DFT results

formula, case, functional, remark, preferred charge state in the p-type limit (Fermi level at the GaN VBM) [e], thermodynamically stable charge state at EF = E_CBM in GaN [e]
F on N's site near the interface of Al2O3 on GaN(0001), "0.4 Å into the GaN from interface 1, the Ga face, (0001), of GaN against Al2O3", DFT-r2SCAN, one site in one model; shallow levels aren't counted; includes a wider rearrangement of the stack, 2, 0.00